{"formula": "SiH2(NHtBu)2 adsorbed on hydroxylated hexagonal La2O3(0001), with 10.0 OH per nm²", "case": "molecularly adsorbed at 0.83 per nm²", "xc": "ωB97M-V//r2SCAN+rVV10", "remark": "not checked against measurements; one of several forms of this termination; the surface is metastable, as it has a lower form; a bond of the surface opens", "adsorption energy, negative when adsorption is favourable [eV]": -1.24}